According to binary-encounter-Bethe (BEB) theory on G0W0 levels//ωB97X-D3(BJ), gaseous CoCl2Br (name: bromodichlorocobalt) (remark: not checked against measurements) has a total ionisation cross section σ_ion for 100 eV electrons of 13.2 Å², a total ionisation cross section σ_ion for 200 eV electrons of 10.7 Å², a total ionisation cross section σ_ion for 500 eV electrons of 6.45 Å² and a total ionisation cross section σ_ion for 1000 eV electrons of 3.98 Å².
At the binary-encounter-Bethe (BEB) theory on G0W0 levels//ωB97X-D3(BJ) level, gaseous Al(nPr)Cl2 (name: dichloro(propyl)aluminium) (remark: not checked against measurements) shows a total ionisation cross section σ_ion for 100 eV electrons of 17.5 Å², a total ionisation cross section σ_ion for 200 eV electrons of 13.4 Å², a total ionisation cross section σ_ion for 500 eV electrons of 7.69 Å² and a total ionisation cross section σ_ion for 1000 eV electrons of 4.60 Å².
At the binary-encounter-Bethe (BEB) theory on G0W0 levels//ωB97X-D3(BJ) level, gaseous FeF2 (name: iron difluoride) (remark: not checked against measurements) shows a total ionisation cross section σ_ion for 100 eV electrons of 5.98 Å², a total ionisation cross section σ_ion for 200 eV electrons of 5.63 Å², a total ionisation cross section σ_ion for 500 eV electrons of 3.88 Å² and a total ionisation cross section σ_ion for 1000 eV electrons of 2.52 Å².
According to binary-encounter-Bethe (BEB) theory on G0W0 levels//ωB97X-D3(BJ), gaseous MnCl3 (name: manganese trichloride) (remark: not checked against measurements) has a total ionisation cross section σ_ion for 100 eV electrons of 12.8 Å², a total ionisation cross section σ_ion for 200 eV electrons of 10.3 Å², a total ionisation cross section σ_ion for 500 eV electrons of 6.16 Å² and a total ionisation cross section σ_ion for 1000 eV electrons of 3.77 Å².
At the binary-encounter-Bethe (BEB) theory on G0W0 levels//ωB97X-D3(BJ) level, gaseous Mn(O2CH)2 (name: bis(formato)manganese) (remark: not checked against measurements) shows a total ionisation cross section σ_ion for 100 eV electrons of 13.3 Å², a total ionisation cross section σ_ion for 200 eV electrons of 11.7 Å², a total ionisation cross section σ_ion for 500 eV electrons of 7.54 Å² and a total ionisation cross section σ_ion for 1000 eV electrons of 4.75 Å².
At the binary-encounter-Bethe (BEB) theory on G0W0 levels//ωB97X-D3(BJ) level, gaseous NEt (name: ethylnitrene) (remark: not checked against measurements) shows a total ionisation cross section σ_ion for 100 eV electrons of 7.36 Å², a total ionisation cross section σ_ion for 200 eV electrons of 5.92 Å², a total ionisation cross section σ_ion for 500 eV electrons of 3.50 Å² and a total ionisation cross section σ_ion for 1000 eV electrons of 2.13 Å².
At the binary-encounter-Bethe (BEB) theory on G0W0 levels//ωB97X-D3(BJ) level, gaseous TiO(OH)2 (name: dihydroxooxotitanium) (remark: not checked against measurements) shows a total ionisation cross section σ_ion for 100 eV electrons of 9.35 Å², a total ionisation cross section σ_ion for 200 eV electrons of 8.03 Å², a total ionisation cross section σ_ion for 500 eV electrons of 5.04 Å² and a total ionisation cross section σ_ion for 1000 eV electrons of 3.14 Å².
At the binary-encounter-Bethe (BEB) theory on G0W0 levels//ωB97X-D3(BJ) level, gaseous Ge(OH)(hfac) (name: (hexafluoroacetylacetonato)(hydroxo)germanium) (remark: not checked against measurements) shows a total ionisation cross section σ_ion for 100 eV electrons of 22.9 Å², a total ionisation cross section σ_ion for 200 eV electrons of 20.2 Å², a total ionisation cross section σ_ion for 500 eV electrons of 12.9 Å² and a total ionisation cross section σ_ion for 1000 eV electrons of 8.13 Å².
According to binary-encounter-Bethe (BEB) theory on G0W0 levels//ωB97X-D3(BJ), gaseous AlCl2(OiPr) (name: dichloro(isopropoxo)aluminium) (remark: not checked against measurements) has a total ionisation cross section σ_ion for 100 eV electrons of 18.7 Å², a total ionisation cross section σ_ion for 200 eV electrons of 14.7 Å², a total ionisation cross section σ_ion for 500 eV electrons of 8.55 Å² and a total ionisation cross section σ_ion for 1000 eV electrons of 5.16 Å².
According to binary-encounter-Bethe (BEB) theory on G0W0 levels//ωB97X-D3(BJ), gaseous GaCl3(SMe2) (name: trichloro(dimethyl sulfide)gallium) (remark: not checked against measurements) has a total ionisation cross section σ_ion for 100 eV electrons of 21.6 Å², a total ionisation cross section σ_ion for 200 eV electrons of 17.0 Å², a total ionisation cross section σ_ion for 500 eV electrons of 10.0 Å² and a total ionisation cross section σ_ion for 1000 eV electrons of 6.15 Å².
At the binary-encounter-Bethe (BEB) theory on G0W0 levels//ωB97X-D3(BJ) level, gaseous BF2Br (name: bromodifluoroborane) (remark: not checked against measurements) shows a total ionisation cross section σ_ion for 100 eV electrons of 7.34 Å², a total ionisation cross section σ_ion for 200 eV electrons of 6.16 Å², a total ionisation cross section σ_ion for 500 eV electrons of 3.81 Å² and a total ionisation cross section σ_ion for 1000 eV electrons of 2.36 Å².
According to binary-encounter-Bethe (BEB) theory on G0W0 levels//ωB97X-D3(BJ), gaseous GaBr3(C2H4) (name: tribromo(ethylene)gallium) (remark: not checked against measurements) has a total ionisation cross section σ_ion for 100 eV electrons of 19.7 Å², a total ionisation cross section σ_ion for 200 eV electrons of 15.2 Å², a total ionisation cross section σ_ion for 500 eV electrons of 8.87 Å² and a total ionisation cross section σ_ion for 1000 eV electrons of 5.41 Å².
According to binary-encounter-Bethe (BEB) theory on G0W0 levels//ωB97X-D3(BJ), gaseous AlMe2(O2CH) (name: (formato)dimethylaluminium) (remark: not checked against measurements) has a total ionisation cross section σ_ion for 100 eV electrons of 13.8 Å², a total ionisation cross section σ_ion for 200 eV electrons of 11.1 Å², a total ionisation cross section σ_ion for 500 eV electrons of 6.60 Å² and a total ionisation cross section σ_ion for 1000 eV electrons of 4.02 Å².